DFT results

r²SCAN on HSE06 geometries run on carbon (C) (Fd-3m), Al substitutional paired with a S substitutional (AlC–SC), charge 0, spin 1/2, about Cs symmetry, nucleus: C with 4 C at 1.52 to 1.57 Å, 2.48 Å from the atom with the most spin, mean of 2 alike (remark: in a test radical the isotropic part was over 25% off the all-electron value) finished: isotropic ¹³C hyperfine coupling a = 34.8 MHz, axial ¹³C hyperfine coupling b (A∥ = a + 2b) = 0.89 MHz
DD-PBE0 on HSE06 geometries run on 4H-silicon carbide, Mg-for-Si substitution paired with a Mg-for-Si substitution (MgSi–MgSi), 4H polytype, charge +1, spin 5/2, on the hexagonal site of Si and the quasi-cubic site of Si, about Cs symmetry, nucleus: C with 3 Si at 1.86 Å and 1 Mg at 2.13 Å, 3.48 Å from the atom with the most spin, mean of 2 alike finished: isotropic ¹³C hyperfine coupling a = 6.85 MHz, axial ¹³C hyperfine coupling b (A∥ = a + 2b) = 8.76 MHz, net spin on the atom (in its Voronoi cell) = 0.465 electrons